Relaxed structures from a DFT study of these cases:
- an N vacancy with added H near the interface of HfO2 on GaN(0001)
- an N vacancy near the interface of HfO2 on GaN(0001)

They can include metastable forms and reference structures, such as a clean host or a free molecule. Learned potentials proposed many of the starting structures, and made any amorphous part.

A periodic cell (Ga75H5Hf36N74O73, charge -1, net moment 1 μB), relaxed in HSE06:
263
Lattice="11.4785 0 0 -0.4415 11.47 0 0.3635 -0.1144 23.3649" pbc="T T T"
N 6.719 0.401 0.094
N 8.946 2.577 0.083
N 5.783 3.341 0.084
N 2.572 3.953 0.11
N 4.897 6.36 0.113
N 1.836 7.006 0.143
N 10.247 7.856 0.107
N 0.993 10.231 0.125
N 0.565 1.559 0.196
N 10.975 4.704 0.16
N 6.996 8.616 0.219
N 4.166 9.325 0.222
N 8.007 5.617 0.279
N 9.328 10.902 0.344
N 3.665 0.952 0.366
Ga 4.378 4.543 0.713
Ga 0.553 8.41 0.709
Ga 8.814 9.056 0.738
Ga 8.482 0.82 0.794
Ga 10.731 2.885 0.818
Ga 7.548 3.765 0.781
Ga 1.264 5.238 0.796
Ga 9.832 6.092 0.831
Ga 2.794 10.57 0.773
Ga 5.389 1.597 0.881
Ga 2.244 2.177 0.89
Ga 6.627 6.841 0.949
Ga 3.56 7.583 0.888
Ga 5.838 10.057 0.853
Ga -0.337 11.357 0.999
N 4.446 4.552 2.713
N 0.513 8.367 2.71
N 8.881 9.11 2.737
N 8.467 0.737 2.76
N 5.377 1.516 2.811
N 2.268 2.23 2.826
N 10.675 2.974 2.787
N 7.574 3.793 2.755
N 1.356 5.291 2.758
N 9.774 6.081 2.783
N 3.578 7.595 2.815
N 5.824 9.951 2.807
N 2.729 10.64 2.767
N 6.661 6.833 2.853
N -0.374 11.386 2.895
Ga 6.71 0.249 3.437
Ga 3.606 0.953 3.413
Ga 8.899 2.511 3.413
Ga 5.795 3.313 3.397
Ga 2.699 4.031 3.394
Ga 11.08 4.775 3.404
Ga 8.017 5.566 3.433
Ga 4.884 6.31 3.433
Ga 1.797 7.079 3.397
Ga 10.228 7.871 3.395
Ga 7.129 8.641 3.422
Ga 4.055 9.39 3.414
Ga 0.982 10.109 3.438
Ga 9.308 10.887 3.422
Ga 0.505 1.721 3.463
N 2.711 4.033 5.346
N 6.7 0.216 5.377
N 3.602 0.963 5.361
N 0.499 1.73 5.401
N 8.892 2.502 5.373
N 5.802 3.29 5.352
N 11.079 4.788 5.36
N 8.006 5.573 5.383
N 4.904 6.332 5.378
N 1.812 7.08 5.353
N 10.226 7.862 5.364
N 7.134 8.624 5.377
N 4.044 9.375 5.371
N 0.955 10.122 5.392
N 9.325 10.9 5.374
Ga 8.462 0.713 6.019
Ga 5.37 1.492 5.975
Ga 2.276 2.245 5.985
Ga 10.656 3.012 6.026
Ga 7.571 3.784 6.002
Ga 4.468 4.551 5.998
Ga 1.372 5.296 5.984
Ga 9.777 6.082 6.013
Ga 6.67 6.847 6.019
Ga 3.567 7.598 6.018
Ga 0.509 8.34 6.046
Ga 8.898 9.122 6.034
Ga 5.806 9.895 6.007
Ga 2.722 10.65 6.007
Ga 11.098 11.404 6.005
N 5.383 1.483 7.913
N 2.278 2.243 7.926
N 4.476 4.559 7.938
N 1.361 5.266 7.919
N 2.717 10.659 7.949
N 8.466 0.699 7.969
N 10.659 3.005 7.987
N 7.578 3.785 7.952
N 9.769 6.086 7.969
N 6.661 6.857 7.978
N 3.554 7.602 7.976
N 0.519 8.331 8.008
N 8.904 9.129 7.989
N 5.802 9.892 7.952
N 11.103 11.416 7.955
Ga 3.617 0.983 8.543
Ga 5.795 3.269 8.543
Ga 6.687 0.2 8.585
Ga 0.53 1.722 8.59
Ga 8.884 2.485 8.581
Ga 2.711 4.028 8.553
Ga 11.082 4.81 8.615
Ga 7.998 5.587 8.591
Ga 4.882 6.346 8.617
Ga 7.13 8.644 8.634
Ga 4.037 9.388 8.598
Ga 0.949 10.141 8.586
Ga 9.359 10.906 8.644
Ga 1.818 7.01 8.72
Ga 10.223 7.857 8.662
N 6.699 0.207 10.526
N 3.643 1.022 10.464
N 5.795 3.277 10.467
N 2.734 4.046 10.487
N 7.963 5.604 10.538
N 4.045 9.45 10.546
N 0.943 10.202 10.515
N 0.561 1.75 10.561
N 8.875 2.473 10.55
N 11.051 4.811 10.593
N 4.81 6.394 10.582
N 10.254 7.877 10.611
N 7.132 8.675 10.584
N 9.383 10.929 10.608
Ga 7.54 3.794 11.044
Ga 2.359 2.279 11.123
Ga 10.663 3.007 11.054
Ga 4.486 4.555 11.138
Ga 1.412 5.364 11.095
Ga 6.629 6.904 11.139
Ga 2.711 10.734 11.092
Ga 8.441 0.663 11.159
Ga 5.396 1.504 11.159
Ga 3.407 7.727 11.174
Ga 0.55 8.439 11.232
Ga 11.584 -0.025 11.268
Ga 9.725 6.117 11.301
Ga 8.909 9.144 11.334
Ga 5.784 9.941 11.257
H 0.536 6.644 12.055
O 10.613 2.809 12.915
O 7.532 3.688 12.912
O 2.22 5.273 12.913
H 8.869 9.235 12.89
O 2.523 11.045 12.878
O 5.396 1.283 12.963
O 2.518 2.379 13.014
O 4.851 4.244 12.956
O 6.406 6.92 12.985
O 0.349 0.127 13.135
O 8.328 0.624 13.082
O 9.226 6.234 13.07
O 3.385 7.919 13.111
O 0.593 8.775 13.087
O 5.674 9.943 13.117
Hf 1.491 7.048 13.795
Hf 8.832 2.486 13.887
Hf 0.72 1.962 13.98
Hf 6.47 5.125 14.068
Hf 3.934 0.854 14.159
Hf 5.133 8.061 14.172
Hf 3.385 4.41 14.343
Hf 1.254 10.233 14.368
O 4.727 6.067 14.625
Hf 6.884 11.106 14.593
O 11.437 5.979 14.681
O 8.977 4.12 15.037
Hf 9.438 6.208 14.999
O 6.805 9.042 14.993
O 1.902 0.858 15.172
O 1.509 3.447 15.194
O 3.114 10.496 15.185
O 10.468 1.868 15.366
O 2.399 5.958 15.4
O 5.598 0.405 15.546
O 7.757 1.739 15.494
O 4.012 2.541 15.463
O 1.432 8.291 15.478
O 7.445 6.325 15.564
O 6.037 4.121 15.762
O -0.148 10.211 15.809
O 8.539 10.762 15.869
O 4.296 8.418 16.118
O 9.693 7.971 16.214
Hf 0.705 4.978 16.32
Hf 10.71 0.212 16.68
Hf 6.019 2.253 16.674
Hf 7.842 8.896 16.659
Hf 9.373 3.168 16.883
O 9.963 5.28 16.855
Hf 4.217 10.427 16.868
Hf 2.537 2.234 17.016
Hf 2.973 7.173 16.962
Hf 0.005 8.615 17.135
O 6.243 10.174 17.174
O 2.441 4.368 17.345
O 4.66 5.894 17.302
Hf 6.687 5.486 17.4
O 0.846 1.244 17.544
O 0.693 6.614 17.518
O 7.543 3.473 17.567
O 11.377 3.648 17.622
O 3.549 0.542 17.716
O 6.937 7.519 17.893
O 2.051 8.917 17.861
O 9.809 1.474 18.038
O 4.44 2.857 18.096
O 10.628 10.216 18.186
O 6.107 0.929 18.334
O 8.203 9.598 18.685
Hf 3.83 4.773 18.779
O 8.411 5.796 18.833
Hf 10.382 5.631 18.854
O 4.417 9.869 18.865
O 3.059 6.742 19.049
Hf 11.54 2.282 19.188
O 5.87 4.878 19.237
O 10.37 7.653 19.15
Hf 6.381 10.585 19.188
O 2.149 2.754 19.324
Hf 4.356 1.196 19.593
O 10.089 3.736 19.657
Hf 7.939 7.607 19.701
Hf 2.855 8.922 19.708
Hf 9.651 10.495 19.954
O 11.417 0.575 20.299
O 8.365 0.194 20.444
O 6.442 8.924 20.44
O 2.318 10.676 20.393
O 5.724 0.099 20.742
O 5.569 2.536 20.682
O 1.364 5.119 20.763
O 1.339 7.892 20.848
O 3.91 4.725 20.944
O 9.031 8.767 21.019
Hf 6.166 4.439 21.133
O 10.077 5.901 21.091
O 4.003 7.917 21.127
O 6.907 6.474 21.178
O 2.963 1.476 21.321
O 0.217 2.85 21.298
O 7.941 3.438 21.286
Hf 10.827 7.843 21.304
O 11.15 9.881 21.262
Hf 2.161 3.346 21.413
Hf 2.627 6.447 21.43
Hf 7.1 1.367 21.517
Hf 1.439 -0.052 21.621
Hf 10.011 3.931 21.68
Hf 5.788 8.019 22.057
H 3.983 0.939 22.713
H 8.27 5.739 22.654
H 9.802 10.775 22.701

A periodic cell (Ga75H5Hf36N74O73, charge -2), relaxed in HSE06:
263
Lattice="11.4785 0 0 -0.4415 11.47 0 0.3635 -0.1144 23.3649" pbc="T T T"
N 6.713 0.384 0.101
N 8.937 2.556 0.075
N 5.786 3.309 0.083
N 2.572 3.936 0.102
N 4.899 6.34 0.101
N 1.831 6.993 0.134
N 10.24 7.847 0.11
N 0.988 10.216 0.129
N 0.555 1.536 0.193
N 10.969 4.69 0.16
N 6.989 8.603 0.224
N 4.163 9.309 0.221
N 8 5.603 0.279
N 9.32 10.885 0.347
N 3.661 0.931 0.364
Ga 4.381 4.521 0.703
Ga 0.548 8.395 0.71
Ga 8.805 9.042 0.744
Ga 8.474 0.801 0.797
Ga 10.723 2.864 0.808
Ga 7.545 3.748 0.78
Ga 1.262 5.222 0.786
Ga 9.825 6.081 0.828
Ga 2.787 10.551 0.775
Ga 5.383 1.573 0.89
Ga 2.238 2.158 0.878
Ga 6.62 6.826 0.948
Ga 3.559 7.564 0.878
Ga 5.831 10.043 0.86
Ga -0.344 11.335 1
N 4.444 4.535 2.702
N 1.348 5.271 2.746
N 0.504 8.349 2.706
N 8.87 9.093 2.74
N 8.457 0.717 2.763
N 5.368 1.497 2.817
N 2.26 2.207 2.813
N 10.664 2.951 2.775
N 7.567 3.776 2.753
N 9.761 6.067 2.776
N 3.57 7.576 2.804
N 5.814 9.932 2.812
N 2.722 10.619 2.767
N 6.65 6.817 2.851
N -0.383 11.364 2.894
Ga 6.701 0.229 3.445
Ga 3.596 0.932 3.415
Ga 8.889 2.493 3.412
Ga 5.787 3.296 3.399
Ga 2.695 4.008 3.378
Ga 11.065 4.755 3.387
Ga 8.005 5.55 3.435
Ga 4.874 6.293 3.435
Ga 1.79 7.06 3.392
Ga 10.219 7.854 3.395
Ga 7.12 8.622 3.431
Ga 4.045 9.367 3.421
Ga 0.975 10.089 3.441
Ga 9.3 10.869 3.427
Ga 0.496 1.702 3.457
N 2.709 4.005 5.321
N 11.052 4.765 5.333
N 1.799 7.056 5.34
N 6.687 0.195 5.382
N 3.593 0.94 5.36
N 0.489 1.71 5.39
N 8.876 2.482 5.368
N 5.791 3.275 5.351
N 7.988 5.558 5.381
N 4.887 6.318 5.377
N 10.215 7.846 5.357
N 7.122 8.606 5.384
N 4.031 9.35 5.375
N 0.948 10.102 5.389
N 9.315 10.881 5.376
Ga 1.354 5.259 5.945
Ga 8.451 0.693 6.024
Ga 5.359 1.477 5.98
Ga 2.266 2.225 5.979
Ga 10.643 2.99 6.016
Ga 7.56 3.769 6.005
Ga 4.455 4.538 6
Ga 9.763 6.067 6.007
Ga 6.65 6.831 6.031
Ga 3.543 7.575 6.039
Ga 8.889 9.102 6.043
Ga 5.791 9.874 6.02
Ga 2.713 10.627 6.017
Ga 11.091 11.384 6.007
Ga 0.501 8.316 6.05
N 1.328 5.192 7.844
N 5.374 1.474 7.915
N 2.269 2.215 7.915
N 4.461 4.553 7.937
N 8.453 0.678 7.97
N 10.637 2.971 7.968
N 7.566 3.774 7.951
N 9.751 6.078 7.956
N 6.633 6.846 7.988
N 3.51 7.58 7.992
N 0.512 8.309 7.997
N 8.896 9.111 7.994
N 5.783 9.873 7.963
N 2.712 10.64 7.955
N 11.095 11.394 7.952
Ga 3.608 0.967 8.546
Ga 5.779 3.266 8.548
Ga 2.692 4.007 8.537
Ga 6.673 0.184 8.591
Ga 0.52 1.702 8.586
Ga 8.868 2.468 8.582
Ga 11.056 4.782 8.586
Ga 7.983 5.582 8.595
Ga 7.122 8.632 8.645
Ga 4.017 9.357 8.627
Ga 0.942 10.114 8.595
Ga 9.353 10.888 8.648
Ga 4.842 6.347 8.651
Ga 1.756 6.915 8.737
Ga 10.231 7.844 8.678
N 6.697 0.214 10.529
N 3.641 1.037 10.464
N 8.864 2.467 10.547
N 5.782 3.293 10.469
N 2.715 4.046 10.469
N 11.012 4.789 10.549
N 7.951 5.614 10.537
N 0.949 10.211 10.517
N 0.553 1.744 10.553
N 4.763 6.429 10.617
N 10.301 7.881 10.621
N 7.141 8.675 10.591
N 4.057 9.472 10.572
N 9.383 10.925 10.609
Ga 1.393 5.472 10.908
Ga 10.659 3.006 11.04
Ga 7.534 3.801 11.037
Ga 2.348 2.296 11.111
Ga 4.453 4.579 11.14
Ga 6.602 6.909 11.137
Ga 2.712 10.755 11.09
Ga 8.443 0.661 11.154
Ga 5.394 1.517 11.157
Ga 11.588 -0.034 11.267
Ga 9.74 6.12 11.286
Ga 3.318 7.816 11.307
Ga 0.674 8.413 11.265
Ga 8.94 9.127 11.336
Ga 5.797 9.946 11.266
H 0.486 6.576 12.083
O 10.627 2.818 12.906
O 7.544 3.687 12.906
O 2.303 5.345 12.872
H 8.875 9.235 12.891
O 2.536 11.059 12.885
O 5.412 1.288 12.962
O 2.529 2.4 13.007
O 4.876 4.249 12.952
O 6.431 6.925 12.99
O 0.366 0.144 13.134
O 8.349 0.637 13.08
O 9.231 6.225 13.06
O 0.543 8.797 13.136
O 5.73 9.961 13.132
O 3.427 8.036 13.275
Hf 1.518 7.075 13.747
Hf 8.853 2.502 13.875
Hf 0.737 1.979 13.968
Hf 6.482 5.126 14.057
Hf 3.948 0.872 14.161
Hf 5.19 8.062 14.211
Hf 3.378 4.452 14.304
Hf 1.275 10.239 14.367
O 4.746 6.072 14.632
Hf 6.904 11.122 14.582
O 11.452 6.011 14.686
O 9.002 4.137 15.024
Hf 9.453 6.227 14.982
O 6.847 9.074 15.019
O 1.917 0.889 15.175
O 1.52 3.475 15.183
O 3.131 10.532 15.209
O 10.488 1.886 15.364
O 2.406 5.981 15.4
O 5.628 0.425 15.546
O 7.783 1.769 15.497
O 4.036 2.553 15.463
O 1.456 8.305 15.5
O 7.455 6.335 15.553
O 6.068 4.135 15.767
O -0.127 10.238 15.808
O 8.564 10.798 15.88
O 9.708 7.993 16.211
O 4.335 8.451 16.158
Hf 0.716 5.006 16.311
Hf 10.736 0.238 16.677
Hf 6.037 2.275 16.663
Hf 7.882 8.944 16.679
Hf 9.383 3.184 16.868
O 9.95 5.296 16.855
Hf 2.986 7.214 16.939
Hf 4.245 10.462 16.877
Hf 2.558 2.258 16.995
Hf 0.024 8.634 17.113
O 6.267 10.201 17.2
O 2.445 4.381 17.348
O 4.68 5.918 17.297
Hf 6.712 5.506 17.39
O 0.866 1.272 17.542
O 0.668 6.627 17.539
O 7.561 3.488 17.573
O 11.383 3.678 17.623
O 3.558 0.568 17.722
O 6.975 7.54 17.888
O 2.05 8.935 17.869
O 9.831 1.494 18.041
O 4.458 2.885 18.088
O 10.634 10.227 18.185
O 6.109 0.949 18.336
O 8.212 9.627 18.707
Hf 3.841 4.804 18.761
Hf 10.388 5.639 18.848
O 8.413 5.798 18.848
O 4.421 9.899 18.878
O 3.063 6.764 19.035
Hf 11.555 2.3 19.179
O 5.881 4.905 19.233
O 10.32 7.657 19.177
Hf 6.387 10.61 19.208
O 2.18 2.758 19.325
Hf 4.366 1.236 19.581
O 10.104 3.748 19.662
Hf 7.962 7.622 19.698
Hf 2.862 8.937 19.705
Hf 9.658 10.518 19.959
O 11.431 0.59 20.291
O 6.446 8.937 20.443
O 2.31 10.668 20.415
O 8.371 0.223 20.46
O 5.576 2.566 20.677
O 1.364 5.123 20.744
O 5.727 0.134 20.752
O 1.328 7.9 20.838
O 3.913 4.747 20.935
O 9.027 8.794 21.04
Hf 6.17 4.469 21.122
O 10.088 5.904 21.108
O 4.004 7.918 21.125
O 6.921 6.49 21.178
O 2.967 1.478 21.326
O 0.237 2.858 21.298
O 7.945 3.465 21.291
Hf 10.816 7.856 21.307
O 11.146 9.897 21.27
Hf 2.182 3.354 21.393
Hf 2.615 6.459 21.415
Hf 7.099 1.398 21.536
Hf 1.436 -0.038 21.628
Hf 10.02 3.938 21.677
Hf 5.793 8.021 22.049
H 3.99 0.916 22.711
H 8.264 5.723 22.654
H 9.793 10.753 22.704

A periodic cell (Ga75H5Hf36N74O73, charge -2), relaxed in HSE06:
263
Lattice="11.4785 0 0 -0.4415 11.47 0 0.3635 -0.1144 23.3649" pbc="T T T"
N 6.718 0.449 0.077
N 8.926 2.634 0.107
N 5.753 3.446 0.1
N 10.265 7.89 0.082
N 1 10.293 0.111
N 0.588 1.676 0.188
N 2.57 4.038 0.172
N 10.951 4.755 0.189
N 4.871 6.443 0.161
N 1.851 7.073 0.214
N 7.009 8.662 0.221
N 4.163 9.384 0.21
N 3.65 1.033 0.334
N 7.989 5.669 0.288
N 9.332 10.969 0.302
Ga 0.545 8.467 0.715
Ga 8.839 9.103 0.697
Ga 8.476 0.878 0.801
Ga 5.382 1.678 0.843
Ga 10.706 2.955 0.836
Ga 7.525 3.823 0.798
Ga 4.361 4.627 0.761
Ga 1.234 5.304 0.836
Ga 9.814 6.143 0.834
Ga 5.834 10.106 0.85
Ga 2.799 10.643 0.765
Ga 2.249 2.259 0.936
Ga 3.559 7.671 0.941
Ga -0.33 11.453 0.944
Ga 6.623 6.889 0.98
N 0.481 8.429 2.712
N 8.852 9.168 2.705
N 11.516 -0.014 2.849
N 8.433 0.789 2.756
N 5.346 1.576 2.787
N 10.639 3.032 2.807
N 7.533 3.845 2.769
N 4.408 4.619 2.755
N 1.317 5.353 2.791
N 9.733 6.13 2.788
N 5.794 10.005 2.802
N 2.709 10.707 2.755
N 2.245 2.295 2.858
N 6.626 6.888 2.875
N 3.549 7.662 2.855
Ga 6.671 0.306 3.433
Ga 3.583 1.015 3.429
Ga 8.86 2.565 3.422
Ga 5.752 3.368 3.415
Ga 2.657 4.103 3.439
Ga 11.043 4.834 3.431
Ga 1.76 7.14 3.421
Ga 10.184 7.925 3.378
Ga 7.103 8.7 3.423
Ga 4.023 9.454 3.434
Ga 0.949 10.181 3.412
Ga 9.285 10.94 3.398
Ga 0.472 1.778 3.469
Ga 7.978 5.615 3.454
Ga 4.848 6.372 3.477
N 10.146 7.904 5.332
N 9.274 10.944 5.348
N 6.639 0.264 5.372
N 3.55 1.019 5.377
N 0.449 1.782 5.401
N 8.831 2.548 5.378
N 5.733 3.34 5.366
N 2.641 4.101 5.388
N 11.032 4.841 5.385
N 7.939 5.611 5.397
N 4.84 6.381 5.415
N 1.752 7.138 5.37
N 7.072 8.67 5.377
N 3.988 9.421 5.383
N 0.904 10.191 5.354
Ga 11.483 -0.016 5.992
Ga 8.408 0.749 6.01
Ga 5.318 1.544 6
Ga 2.219 2.308 6.014
Ga 10.599 3.057 6.028
Ga 7.499 3.821 6.025
Ga 4.401 4.599 6.045
Ga 9.712 6.128 6.012
Ga 6.607 6.893 6.044
Ga 0.423 8.41 5.997
Ga 8.837 9.168 6.026
Ga 5.747 9.942 6.017
Ga 2.665 10.695 6.008
Ga 1.311 5.371 6.058
Ga 3.5 7.646 6.064
N 11.464 -0.01 7.931
N 5.316 1.525 7.932
N 0.355 8.427 7.906
N 2.649 10.681 7.946
N 8.396 0.714 7.951
N 2.208 2.31 7.954
N 10.587 3.034 7.975
N 7.48 3.798 7.972
N 4.377 4.597 7.98
N 1.277 5.375 8.008
N 9.678 6.11 7.955
N 6.575 6.884 8
N 3.458 7.629 8.023
N 8.811 9.163 7.975
N 5.721 9.925 7.957
Ga 3.542 1.012 8.529
Ga 6.62 0.23 8.589
Ga 0.456 1.748 8.585
Ga 8.81 2.499 8.569
Ga 5.681 3.316 8.62
Ga 10.989 4.839 8.627
Ga 7.917 5.597 8.592
Ga 10.111 7.877 8.647
Ga 7.05 8.678 8.639
Ga 3.968 9.399 8.626
Ga 0.86 10.179 8.553
Ga 9.29 10.928 8.64
Ga 2.614 4.112 8.657
Ga 4.791 6.363 8.68
Ga 1.634 7.191 8.778
N 3.566 0.993 10.434
N 6.638 0.218 10.525
N 0.484 1.699 10.541
N 8.791 2.43 10.516
N 5.641 3.318 10.544
N 7.886 5.559 10.529
N 0.879 10.133 10.476
N 2.582 4.111 10.593
N 10.87 4.753 10.568
N 4.833 6.357 10.64
N 10.106 7.821 10.614
N 7.067 8.694 10.58
N 4.008 9.428 10.585
N 9.323 10.911 10.603
Ga 10.573 2.941 11.034
Ga 7.433 3.742 11.033
Ga 0.529 8.237 10.963
Ga 5.309 1.517 11.13
Ga 2.285 2.271 11.075
Ga 6.625 6.895 11.107
Ga 2.63 10.701 11.05
Ga 8.383 0.649 11.168
Ga 9.599 6.057 11.309
Ga 8.848 9.131 11.334
Ga 5.756 9.975 11.297
Ga 11.104 11.367 11.265
Ga 1.122 5.271 11.375
Ga 3.681 7.715 11.377
Ga 4.305 4.639 11.506
H 2.347 6.888 11.608
O 7.764 3.606 12.848
O 0.865 8.442 12.848
O 5.37 1.279 12.917
O 2.505 2.105 12.923
O 10.686 2.696 12.899
H 8.856 9.21 12.891
O 2.598 10.87 12.859
O 6.546 6.961 12.951
O 8.368 0.592 13.112
O 5.336 4.308 13.133
O 3.077 5.14 13.121
O 9.064 6.066 13.14
O -0.057 11.39 13.133
O 5.812 9.983 13.166
O 3.627 7.998 13.275
Hf 1.856 6.749 13.614
Hf 0.812 1.8 13.927
Hf 8.945 2.414 13.906
Hf 6.98 5.205 13.997
Hf 3.974 0.729 14.108
Hf 5.356 8.094 14.233
Hf 1.368 9.942 14.262
O 0.145 5.825 14.56
Hf 7.04 11.044 14.681
Hf 4.124 4.532 14.79
O 5.242 6.198 14.847
O 8.938 4.103 15.029
Hf 9.694 6.199 15.025
O 7.053 8.991 14.97
O 2.018 0.741 15.172
O 1.482 3.196 15.23
O 3.201 10.366 15.157
O 10.505 1.794 15.375
O 2.601 5.85 15.413
O 1.536 8.143 15.395
O 5.694 0.315 15.523
O 4.201 2.424 15.475
O 7.85 1.673 15.568
O 6.133 4.082 15.683
O 7.719 6.376 15.718
O 0.03 10.142 15.781
O 8.697 10.665 15.94
Hf 0.862 4.822 16.224
O 9.867 7.923 16.208
O 4.427 8.352 16.19
Hf 10.837 0.129 16.663
Hf 6.103 2.157 16.66
Hf 7.945 8.69 16.689
O 10.11 5.215 16.762
Hf 4.312 10.343 16.829
Hf 2.597 2.06 16.854
Hf 9.421 3.092 16.88
Hf 3.049 7.101 16.953
Hf 0.176 8.538 17.11
O 6.381 10.093 17.116
O 2.549 4.124 17.22
O 4.609 5.626 17.219
Hf 6.686 5.435 17.373
O 0.862 6.499 17.414
O 0.952 1.218 17.631
O 7.578 3.445 17.558
O 11.412 3.631 17.633
O 3.606 0.385 17.701
O 2.157 8.853 17.843
O 9.894 1.427 18.017
O 6.857 7.455 17.972
O 4.401 2.67 18.18
O 10.744 10.153 18.159
O 6.2 0.835 18.307
Hf 10.487 5.586 18.748
O 8.519 5.827 18.693
O 8.313 9.438 18.668
Hf 3.763 4.582 18.815
O 4.532 9.805 18.848
O 3.125 6.628 19.022
O 10.747 7.577 19.101
Hf 6.501 10.474 19.132
Hf 11.58 2.308 19.206
O 5.852 4.789 19.225
O 1.996 3.21 19.484
Hf 4.426 0.978 19.579
O 10.088 3.748 19.622
Hf 2.96 8.826 19.69
Hf 7.94 7.485 19.771
Hf 9.771 10.403 19.904
O 11.508 0.535 20.284
O 8.47 0.096 20.395
O 2.501 10.644 20.371
O 6.542 8.88 20.475
O 5.845 -0.031 20.713
O 5.598 2.395 20.717
O 1.519 7.903 20.903
O 9.168 8.648 20.935
O 3.908 4.664 20.993
O 9.986 5.919 21.02
Hf 6.122 4.318 21.126
O 1.28 5.241 21.145
O 4.108 7.866 21.092
O 2.899 1.5 21.162
O 6.887 6.394 21.209
Hf 10.977 7.738 21.241
O 11.269 9.796 21.182
O 11.577 2.833 21.322
O 7.941 3.366 21.257
Hf 7.186 1.265 21.454
Hf 2.032 3.358 21.531
Hf 1.093 11.352 21.541
Hf 2.746 6.417 21.573
Hf 9.955 3.962 21.651
Hf 5.822 8.015 22.09
H 3.954 1.034 22.685
H 8.221 5.783 22.665
H 9.769 10.887 22.656
